Formula & System & Theory & Remark & Result \\
\hline
R-3m Ba3P2O8(0001) on R-3c Ga2O3(01-12) & - & r2SCAN+rVV10 & - & work of interfacial separation 0.77 J/m²; shortest interatomic distance across the interface 1.92 Å; interface dipole barrier -2.39 eV \\
Fm$\bar{3}$m HfO$_{2}$(110) with a F$\bar{4}$3m CdS(110) overlayer & - & r2SCAN+rVV10 with HSE06 band edges & - & VBM of CdS relative to HfO$_{2}$ 1.20 eV; CBM of CdS relative to HfO$_{2}$ -2.12 eV \\
monolayer MoSi2N4 on Pt3Sn(111) & - & r2SCAN+rVV10 with HSE06 band edges & this method failed a lab check: a barrier's change between two contacts, against spectra & Φ$_{Bn}$ 0.698 eV; Φ$_{Bp}$ 1.679 eV \\
Ti$_{5}$Si$_{3}$ contact on GaAs(110) & - & r2SCAN with HSE06 band edges & this method failed a lab check: a barrier's change between two contacts on one III–V crystal; this method failed a lab check: a barrier's change between two nitrides or other such compounds on Si or Ge & Φ$_{Bn}$ 0.38 eV; Φ$_{Bp}$ 0.84 eV \\
P$\bar{4}$m2 Ga$_{2}$AsP(100) [zincblende (110)] grown on Fm$\bar{3}$m BaF$_{2}$(111) & - & r2SCAN+rVV10 & - & work of interfacial separation 0.59 J/m²; shortest interatomic distance across the interface 1.92 Å; interface dipole barrier 1.86 eV \\
Be contact on ZnTe(110) & - & r²SCAN & - & areal energy density of the interface 1.81 J/m² \\
Si(001)/a-TiO$_{2}$ interface & - & r2SCAN with dielectric-dependent hybrid r2SCAN band edges & a learned potential made the glass; doubtful; this method failed its lab check & IPE threshold 1.15 eV \\
IrGa contact on AlGaAs$_{2}$(001) & - & r²SCAN & - & areal energy density of the interface 0.67 J/m² \\
In$_{0.125}$Al$_{0.75}$Ga$_{0.125}$N/GaN heterojunction, coherently strained to (0001)-oriented GaN & - & HSE06 + SOC & this method failed a lab check: barrier for holes & VBM of In$_{0.125}$Al$_{0.75}$Ga$_{0.125}$N relative to GaN -0.368 eV \\
C54-TiSi$_{2}$(111)/Si(001) interface with Sb substituted for Si & 1.12 × 10¹⁴ atoms per square centimeter & r²SCAN & the reference site may not be converged; an idealized interface; this method failed its lab check & interfacial segregation energy (Si bulk reference) -1.00 eV; difference in dopant formation energy, interface minus bulk C54-TiSi$_{2}$ -1.08 eV; partition energy E$_{part}$, TiSi$_{2}$ (C54) vs. silicon, positive if the dopant prefers Si 0.08 eV \\
Fm-3m Ag(111) on P63mc CdSe(0001)A & - & r2SCAN+rVV10 & - & shortest interatomic distance across the interface 2.86 Å; interface dipole barrier 0.05 eV \\
PdSb contact on β-Ga$_{2}$O$_{3}$(100) & - & r²SCAN & - & areal energy density of the interface 1.26 J/m² \\
F$\bar{4}$3m BAs(110) with a P6$_{3}$mc CdS(11$\bar{2}$0) overlayer & - & r2SCAN+rVV10 with HSE06 band edges & - & VBM of CdS relative to BAs -1.58 eV; CBM of CdS relative to BAs -1.14 eV \\
R$\bar{3}$m Sb$_{2}$Te$_{3}$(0001) grown on R$\bar{3}$m Ge$_{4}$As$_{2}$Te$_{7}$(0001) & - & r2SCAN+rVV10 & - & work of interfacial separation 0.35 J/m²; shortest interatomic distance across the interface 3.87 Å; interface dipole barrier -0.07 eV \\
BiHf on a-ZrO$_{2}$ & - & r²SCAN & a learned potential made the glass & vacuum work function of the electrode cleaved from the insulator 3.723 eV; work of adhesion W$_{ad}$ for rigid separation 1.830 J/m² \\
Fm$\bar{3}$m CaF$_{2}$(110) grown on P6$_{3}$mc MoN(10$\bar{1}$0) & - & r2SCAN+rVV10 & this method missed its lab check & total (electronic + ionic) dielectric constant of the film's bulk phase along the interface normal 7.05; bulk ε$_{∞}$ of the film material along the surface normal 2.20 \\